{"compound": "CaMnCr₄Se₈", "space_group": "F4̄3m, cubic", "method": "WC", "largest on-site spin moment [μB]": 4.178}
{"compound": "M'-gadolinium tantalate", "system": "ε_biax = +1% in the (001) plane", "method": "TASK", "largest on-site spin moment [μB]": 6.751}
{"compound": "CoPdCu₂N", "space_group": "P4/mmm, tetragonal", "system": "under biaxial strain of -4.5% in the (001) plane, other dimensions fixed", "method": "r2SCAN+SOC", "largest on-site spin moment [μB]": 1.556, "highest atom-resolved orbital moment m_L in absolute value [μB]": 0.092}
{"compound": "BaCoAsO₆", "space_group": "P312, trigonal", "system": "fixed BaRhAsO₆ cell", "method": "DFT-HSE06", "largest on-site spin moment [μB]": 1.897}
{"compound": "Na2NiO2", "space_group": "P-3m1", "method": "DFT-r2SCAN", "largest on-site spin moment [μB]": 1.368}
{"compound": "TiWS₂Te₂", "space_group": "P6̄m2, hexagonal", "system": "-1% strain applied along the [112̄0] axis", "method": "DFT-HSE06", "largest on-site spin moment [μB]": 0.053}
{"compound": "Ca₅VO₆", "space_group": "C2/m, monoclinic", "system": "+2% strain applied along the [010] axis", "method": "MVS", "remark": "not the ground state", "largest on-site spin moment [μB]": 2.598}
{"compound": "Na₂AuCoO₄", "space_group": "Cm, monoclinic", "method": "AM05+U", "largest on-site spin moment [μB]": 1.714}
{"compound": "SrCuO₆I", "space_group": "P312, trigonal", "system": "-0.75% strain applied along the [11̄00] axis", "method": "PBEsol+SOC", "largest on-site spin moment [μB]": 0.876, "highest atom-resolved orbital moment m_L in absolute value [μB]": 0.074}
{"compound": "BiCrF₆", "space_group": "R3̄, rhombohedral", "method": "r2SCAN+rVV10", "largest on-site spin moment [μB]": 2.543}
{"compound": "nickel gallium sulfide", "space_group": "C2/m, monoclinic", "method": "PBEsol+U+SOC", "largest on-site spin moment [μB]": 1.507, "highest atom-resolved orbital moment m_L in absolute value [μB]": 0.151}
{"compound": "MgVO₃", "space_group": "Cmcm, orthorhombic", "system": "-1% strain applied along the [001] axis", "method": "DFT-r2SCAN", "largest on-site spin moment [μB]": 0.789, "strain energy [meV per atom]": 0.911, "σ_uniaxial (tensile > 0) [GPa]": -2.107}
{"compound": "MoN₂F₄", "space_group": "P1̄, triclinic", "system": "-1.6% strain applied along the [100] axis", "method": "DFT-HSE06", "largest on-site spin moment [μB]": 1.214}
{"compound": "PbMnF6", "space_group": "R-3m", "method": "RS-DDH", "largest on-site spin moment [μB]": 2.867}
{"compound": "NiZrF6", "space_group": "Fm-3m", "system": "+1.5% biaxial strain in the (001) plane", "method": "DFT-r2SCAN", "largest on-site spin moment [μB]": 1.786, "strain energy [meV per atom]": 5.144, "avg. in-plane stress (+ = tension) [GPa]": 3.284}
{"compound": "MoWF10", "space_group": "P-1", "method": "HISS", "largest on-site spin moment [μB]": 0.687}